DFT results

r2SCAN ΔSCF on r2SCAN+rVV10 geometries predicts that a C atom (bonded to 3 H and B, and to Ru of the surface; one of 3 alike) of intact adsorbed BMe3 on bare Ru(0001) (coverage 0.99 per nm²) (remark: its lab check passed, but had no case like this) has a C 1s binding energy (referenced to the Fermi level, calibrated to one measured line) of 283.68 eV.
DFT (r2SCAN) predicts that an O atom (bonded to 4 Zn; 3.40 Å from the defect) at interstitial H (charge -1; as a hydroxyl; nearest metals Zn at 2.3 Å, Zn at 2.7 Å, Zn at 2.7 Å, Ga at 2.8 Å and In at 2.8 Å) in amorphous In-Ga-Zn oxide (In:Ga:Zn = 1:1:4) (remark: such values missed their lab check; a learned potential made the glass; metals trap two of the electrons, and in HSE06 such forms are almost never as stable as charge +1; includes a lasting rearrangement of the glass) has a ¹⁷O QCC (C_Q) of 1.99 MHz and an electric field gradient asymmetry parameter of 0.51.
LDA on r2SCAN+rVV10 geometries gives a free-standing rutile (P42/mnm) SnO₂(001) slab with 10 cation layers (23 Å² surface cell, 1 HF added to each of the top and bottom faces) (remark: not checked against measurements; sensitive to the arrangement of H) an absolute value of the vacuum-level discontinuity across the film of 0.05 eV.
r2SCAN+rVV10//rev-vdW-DF2 predicts that the surface reaction Si₂H₆_ads → SiH₃SiH₂_ads + H_ads on NiSi(010) terminated by both Ni and Si atoms (axis convention b < a < c) (remark: the same calculation in rev-vdW-DF2 missed its lab check; an adsorbate has partly split; further bonds break past the saddle) has an activation barrier relative to the adsorbed reactant of 0.29 eV.
DFT (PBEsol) gives Ni replacing W at a ⟨100⟩ dislocation of edge character in W (wolfram) [Im3̄m] (b = ⟨100⟩, line direction ⟨011⟩, slip plane (011), defect spacing of 8.9 Å along the line) (remark: the same calculation in r2SCAN missed its lab check) an E_b to the dislocation, positive if attractive of 2.54 eV.
harmonic transition-state theory on rev-vdW-DF2 gives Al(C₂H₅)₃Cl(ads) → Al(C₂H₅)₂Cl(ads) + C₂H₅(ads) on Al-terminated ZrAl3-type ZrAl₃(110) (remark: this method missed its lab check on barriers) a decadic logarithm of the forward rate coefficient in s⁻¹ at 200 °C of 7.9, a decadic logarithm of the forward rate coefficient in s⁻¹ at 300 °C of 8.8, a decadic logarithm of the forward rate coefficient in s⁻¹ at 400 °C of 9.5 and a log10(k_rev/s⁻¹) at 300 °C, per site at unit coverages of 3.0.
DFT (r2SCAN) gives Si3Ge (P-4m2) with Te on 1.04% of the Si sites (3.8×10²⁰ cm⁻³) (ordered alloy, periodic array of neutral dopants, site beside 2 Si and 2 Ge, at the undoped r2SCAN lattice, site symmetry mm2, no spin-orbit coupling) (remark: not checked against measurements; another form is close in energy, and other methods may prefer it; the sampled k-points may miss some valleys) an ε_F − ε_c for the undoped host with a jellium background at matched electron concentration of 0.399 eV.
RPBE ΔSCF on r2SCAN+rVV10 geometries predicts that an N atom (bonded to H, C and Si, and to Si of the surface) of intact adsorbed SiH2(NHtBu)2 on clean (001) face of TiSi₂ in the C54 structure (coverage 0.64 × 10¹⁴ cm⁻²) (remark: not checked against measurements; the thin slab distorts; the surface is metastable, as it has a lower form; at best metastable, as a reacted form is lower) has a core-level N 1s binding-energy shift (relative to N bonded to H, C and Si in gaseous SiH2(NHtBu)2, after adding the adsorbate-free surface's work function) of -0.73 eV.
optB88-vdW on rev-vdW-DF2 geometries gives an ordered monolayer of the sulfonic acid C4H10O3S (R-SO3H → RSO3* + H*, R = butyl, H* on a surface anion) on bare β-Ga2O3(010) (1.46 molecules per nm², 1 per cell) (remark: not checked against measurements; the uncoated surface has a lower, rebuilt form) a monolayer formation energy per molecule from the uncoated substrate and the vapor (negative values favorable) of -3.93 eV.
DFT (r2SCAN) predicts that the Vac_S–Vac_S center in zinc-blende ZnS (q = -2) (remark: such values missed their lab check, which had only other elements) has a S 2p E_B(defective) − E_B(pristine) in the initial-state picture for an atom 3.4 Å from the defect centre of -0.90 eV, a mean initial-state Zn 2p binding energy shift of 2 atoms at 3.6 Å from the defect centre, relative to the pristine crystal of -0.65 eV, a Zn 2p E_B(defective) − E_B(pristine) in the initial-state picture for an atom 4.0 Å from the defect centre of -0.77 eV, a mean initial-state S 2p binding energy shift of 2 atoms at 4.1 Å from the defect centre, relative to the pristine crystal of -0.71 eV, a S 2p E_B(defective) − E_B(pristine) in the initial-state picture for an atom 4.2 Å from the defect centre of -0.69 eV and an initial-state S 2p core-level binding energy shift relative to the pristine crystal, averaged over 2 atoms at 4.9 Å from the defect center (lower value of 2 inequivalent site types at that distance) of -0.99 eV.
r2SCAN with HSE06 band edges gives P_O in alpha-niobium(IV) oxide (occupying 16f with 3 Nb neighbours at an average 2.04 Å) (remark: a lower state may be missing; this method missed its lab check) a most positive stable charge state of 1 e and a minimum stable charge state of -1 e.
PBEsol on HSE06 geometries gives the B_Si–Kᵢ center in low quartz (silicon(IV) oxide) (charge +1, spin 1/2, about C1 symmetry, nucleus: Si with 4 O at 1.59 to 1.65 Å, 1.65 Å from the atom with the most spin) a net unpaired spin inside the atomic Voronoi polyhedron of -0.008 electrons.
HSE06 on r2SCAN geometries gives an O atom (bonded to 2 In and 2 Zn; 2.70 Å from the defect) (the higher in coupling of 2 such) at an O vacancy with one H 4.6 Å away (charge -1; as H on metal; the missing O was bonded to 3 In and 1 Zn; the metals nearest to the vacant site are In at 1.7 Å, In at 2.3 Å, In at 2.5 Å, In at 2.5 Å and Zn at 3.5 Å) in amorphous In-Zn oxide (In:Zn = 1:1) (remark: such values missed their lab check; a learned potential made the glass; it may ionize in a larger cell; metals trap two of the electrons, and in HSE06 such forms are almost never as stable as charge +1) a ¹⁷O QCC (C_Q) of -1.85 MHz.
r2SCAN molecular dynamics gives the recoil ejection of GeCl from the surface of (100)-oriented Ge slab with a 2×1 reconstruction and every dimer atom singly terminated by Cl (kick 25° from the outward normal at a random open azimuth to the group GeCl as a whole, which has 3 Ge-Ge bonds to the surface and whose Ge lies 2.03 Å below the highest atom, 1.28 nm² cell at 0 K, one trajectory after a recoil of 6.356 eV, the departing fragment being the kicked atoms with any ligands that hung on them, less any that have broken away) a retarding force on the leaving fragment at 198.44 fs of -0.11 eV/Å, a retarding force on the leaving fragment at 242.41 fs of 0.96 eV/Å, a retarding force on the leaving fragment at 304.89 fs of -1.99 eV/Å and a retarding force on the leaving fragment at 354.01 fs of 1.16 eV/Å.
DFT (r2SCAN) predicts that an In atom (neighbours O at 2.11, 2.14, 2.20, 2.23 and 2.37 Å; H at 1.92 Å; nearest metal Zn at 2.96 Å; 1.92 Å from the defect) at an O vacancy holding one H (charge -1; as H on metal; the missing O was bonded to 3 In and 1 Ga; nearest metals Ga at 1.8 Å, In at 2.2 Å, In at 2.4 Å, In at 2.5 Å and Ga at 3.4 Å) in a-InGaZnO (In:Ga:Zn = 2:1:2) (remark: not checked against measurements; a learned potential made the glass; it may ionize in a larger cell; metals trap two of the electrons, and in HSE06 such forms are almost never as stable as charge +1; without the cell's charged background, about 0.2 eV higher per unit of positive charge; with the core hole its sign may differ) has an initial-state contribution to the In 1s binding energy shift from the average over In atoms in the defect-free film of -0.21 eV and an initial-state contribution to the In 1s binding energy shift, referenced to the same atom with no defect present of -0.14 eV.
r2SCAN ΔSCF on r2SCAN+rVV10 geometries predicts that a Si atom (in SiH2; bonded to 2 H, and to 2 O of the surface) of reacted SiH2 (turned into H3OSi (with OH from the slab, on O)) on OH-terminated amorphous HfO₂ (6.7 OH nm⁻²) (coverage 0.84 × 10¹⁴ cm⁻²) (remark: not checked against measurements; one small patch, and a learned potential made the glass; other products may be lower; less sure, as electrons probably drifted into a level that the hole pulls down) has a Si 2p3/2 chemical shift referenced to the silicon atom bonded to 2 H in the free SiH₂ molecule of -2.34 eV and a Si 2p3/2 final-state shift (screening part only) vs. Si bonded to 2 H in SiH₂(g) of -1.91 eV.
RPBE//rev-vdW-DF2 gives the reaction Hf(NH3)Cp2* → Hf(NH3)(Cp)* + (Cp)* on Hf/N-terminated HfN(100) (remark: the barrier may be far too high, as the path may not begin at the reactant's lowest pose) an activation barrier relative to the adsorbed reactant of 0.34 eV.
HISS gives Co_Ti in anatase titanium(IV) oxide [I4₁/amd] (spin magnetic moments of 2 and 1 μB in charge states +1 and 0, respectively) (remark: the same atoms are lower as another defect; a lower electronic state was found; the host also self-traps holes; such barriers missed their lab check, and real ones can be far lower) a hole capture barrier E_b (classical, CCD, initial charge state q = 0) of 0.00 eV and a Marcus barrier height for hole trapping at the defect with charge 0 of 0.00 eV.
RPBE//rev-vdW-DF2 predicts that SiH3CH3 adsorbed on Si-terminated IrSi(011) (axes b < a < c) precovered with 8.9 CH3 per nm² (simulation cell of 1.57 nm² in the surface plane) (remark: the same calculation in rev-vdW-DF2 missed its lab check on clean surfaces; the layer rearranges into a lower form than its reference) has a binding energy to the surface (negative if bound) of 0.15 eV.
transition-state theory on RPBE with PBEsol's prefactor gives a single Cu adatom at an A step (with a square microfacet) of Zr(0001) (remark: the same calculation in r2SCAN+rVV10 missed its lab check on barriers; the slab's magnetism may be an artefact) a hopping rate per path along the step edge, at its foot, at 25 °C of 2.8e+06 s⁻¹, a hopping rate per path along the step edge, at its foot, at 100 °C of 4.5e+07 s⁻¹, a hopping rate per path along the step edge, at its foot, at 250 °C of 1.1e+09 s⁻¹ and a hopping rate per path along the step edge, at its foot, at 400 °C of 6.5e+09 s⁻¹.
rev-vdW-DF2//r2SCAN+rVV10 gives adsorbed WCl₅ on a fluorinated wz-ZnO (101̄0) surface carrying 11.9 F atoms per nm² (intact molecule, surface coverage 0.75 nm^-2) (remark: not checked against measurements; partly dissociated, with a bond stretched by over 18%; the surface is metastable, as it has a lower form; at best metastable, as a reacted form is lower in r2SCAN+rVV10; a bond of the surface opens) a ΔE_ads (negative means binding) of -1.31 eV.
r2SCAN+rVV10 predicts that a neutral Zn atom on Al's site in clean AlAs(001)-c(4×4)β (1.28 nm² cell) (remark: a carrier lies partly on the slab's underside) has a mean Zn–host bond distance with Zn in the 3rd atomic layer of 2.46 angstrom, a mean Zn–host nearest-neighbor distance in the fifth atomic layer of 2.45 angstrom, a mean length of the Zn atom's bonds to the host (in the seventh atomic layer) of 2.45 Å and a mean bond length of Zn to its host neighbors in the ninth layer of 2.45 angstrom.
RPBE gives a single Hf adatom at a densely packed step edge of Ni(100) (remark: the same calculation in r2SCAN+rVV10 missed its lab check on metal adatoms; one such structure, met by chance) an E_ads (free-atom reference) after it has entered or rearranged the surface of -7.009 eV.
DFT (r2SCAN) predicts that a Ga atom (bonded to 4 O; 3.88 Å from the defect) at an O vacancy (charge 0; the missing O was bonded to 3 Ga; nearest metals Ga at 1.5 Å, In at 2.2 Å, Ga at 2.8 Å, Ga at 2.9 Å and Ga at 3.4 Å) in amorphous In-Ga-O with In:Ga = 1:2 (remark: not checked against measurements; a learned potential made the glass; with the core hole its sign may differ) has an initial-state contribution to the Ga 1s binding energy shift from the average over Ga atoms in the defect-free film of -0.35 eV and an initial-state contribution to the Ga 1s binding energy shift, referenced to the same atom with no defect present of -0.17 eV.
transition-state theory on r2SCAN+rVV10 gives the reaction O-TaCl4* + H2O → O-TaCl3(OH)* + HCl (co-reactant's ligand exchange; following O-H* + TaCl5 → O-TaCl4* + HCl; the grafted Ta is bonded to one O and two OH of the surface) on hydroxylated α-Al2O3(0001), with 15.3 bridging OH per nm² (1.37 nm² cell) (remark: this method missed its lab check on barriers; a higher saddle may lie on the way; a lower path may exist) a log10 of the reaction rate per free site (s⁻¹) from the gas phase at 1 Torr and 100 °C of -1.0, a log10 of the reaction rate per free site (s⁻¹) from the gas phase at 1 Torr and 200 °C of -0.4, a log10 of the reaction rate per free site (s⁻¹) from the gas phase at 1 Torr and 300 °C of -0.1, a log10 of the reaction rate per free site (s⁻¹) from the gas phase at 1 Torr and 400 °C of 0.2, a log10 k for the surface reaction of the adsorbed reactant (k in s⁻¹, 100 °C) of -0.3 and a log10 k for the surface reaction of the adsorbed reactant (k in s⁻¹, 200 °C) of 2.3.
PBEsol on HSE06 geometries gives the Ca_Y–F_O center in cubic yttrium sesquioxide [Ia3̄] (q = -1, S = 1/2, 6-fold coordinated Y site with a mean O–Y distance of 2.28 Å, approximate C1 symmetry) a total net spin on calcium atoms of 0.00 electrons, a total net spin on fluorine atoms of 0.08 electrons, a total net spin on oxygen atoms of 0.36 electrons and a total net spin on yttrium atoms of 0.56 electrons.
PBEsol on r2SCAN geometries gives W migration by the vacancy mechanism in ZrSi2 [Cmcm] (on Zr's site, paired with a vacancy of Zr, axes c < a < b) (remark: not checked against measurements) a binding energy of the solute–vacancy pair (positive values mean binding) of 0.41 eV.
optB88-vdW//rev-vdW-DF2 gives atomic O adsorbed on Ir(111) precovered with 1.9 (Cp) per nm² (1.61 nm² cell) (remark: the same calculation in rev-vdW-DF2 missed its lab check on clean surfaces; the layer has a lower arrangement that the search missed) a formation energy ΔE_f with respect to gaseous H₂O and H₂ of 0.40 eV.
ωB97M-V/C-PCM//B3LYP-D4 predicts that the aqueous cleavage of the Si-Si bond of SiF3-Si(OH)3 (a cluster model of silicon) by F⁻ (3 further explicit waters, etchant at 1 mol/L, associative path) (remark: this method missed its lab check) has a maximum Gibbs energy rise from the reactants or any minimum to a later transition state at 25 °C of 90.4 kJ/mol and a log₁₀(k_TST/s⁻¹) per bond (25 °C, [etchant] = 1 M) of -3.0.
HISS predicts that Zn on Si's site near the interface of amorphous SiO2 on amorphous InGaZnO4 (1.0 Å into the amorphous SiO2 from interface 1, at a site bonded to 4 O) (remark: one site in one model; a metastable level in HSE06; includes a wider rearrangement of the stack; involves a charge at which the stack's own anions bond to each other; not converged with the cell's size; the same calculation in HSE06 missed its lab check) has a (+1/0) charge transition level above the a-InGaZnO₄ VBM of 3.48 eV.
DFT (r2SCAN) predicts that a Zn atom (bonded to 4 O; 2.60 Å from the defect) at interstitial H (charge +1; as a hydroxyl; nearest metals Ga at 2.3 Å, Ga at 2.4 Å, Ga at 2.6 Å, Zn at 2.6 Å and Zn at 3.0 Å) in amorphous Ga-Zn-O with Ga:Zn = 2:1 (remark: such values missed their lab check; a learned potential made the glass) has a ⁶⁷Zn C_Q of 25.4 MHz and an electric field gradient asymmetry parameter of 0.24.
hybrid DFT (HSE06) predicts that As at the Ga site near the cation-terminated In₀.₅Ga₀.₅As(001) interface with Al₂O₃ on top (0.6 Å from interface 1 toward the In₀.₅Ga₀.₅As bulk, top cation-terminated (001) In₀.₅Ga₀.₅As/Al₂O₃ boundary, bonds to 2 As + 2 O) (remark: one site in one model; a metastable level; not converged with the cell's size; this method missed its lab check) has a (+1/0) charge transition level above the a-Al₂O₃ VBM of 2.63 eV and a (+1/0) charge transition level below the CBM of amorphous Al₂O₃ of 2.81 eV.